* clean anatase TiO<sub>2</sub>(101) surface, ordered monolayer of the alcohol C10H5F17O (R-OH → RO* + H*, R = 1H,1H,2H,2H-perfluorodecyl, H* on a surface anion), coverage 2.07 molecules nm⁻², 2 per surface cell: rev-vdW-DF2 (remark: this kind of calculation missed its lab check; such tilts were far too large) tail tilt ⟨θ⟩ from the surface normal 60.5 °
* hydroxyl-terminated monoclinic HfO<sub>2</sub>(-111) (2.3 terminal + 2.3 bridging OH per nm²), ordered monolayer of the silanetriol C18H40O3Si (O-H* + R-Si(OH)3 → O-Si(OH)2R* + H2O, R = octadecyl), coverage 4.58 molecules nm⁻², 2 per surface cell: rev-vdW-DF2 (remark: this kind of calculation missed its lab check; such tilts were far too large; the silanes aren't cross-linked) tail tilt ⟨θ⟩ from the surface normal 40 °
* clean θ-TaN(0001) slab terminated in Ta, ordered monolayer of the thiol C4H10S (R-SH → RS* + ½ H2, R = butyl), coverage 5.38 molecules nm⁻², 2 per surface cell: rev-vdW-DF2 (remark: this kind of calculation missed its lab check; such tilts were far too large) tail tilt ⟨θ⟩ from the surface normal 25.5 °
* unpassivated (110) face of rutile-structured GeO<sub>2</sub>, ordered monolayer of the thiol C10H5F17S (R-SH → RS* + H*, R = 1H,1H,2H,2H-perfluorodecyl, H* on a surface anion), coverage 2.24 molecules nm⁻², 2 per surface cell: rev-vdW-DF2 (remark: this kind of calculation missed its lab check; sensitive to the slab's thickness; such tilts were far too large) tail tilt ⟨θ⟩ from the surface normal 53.5 °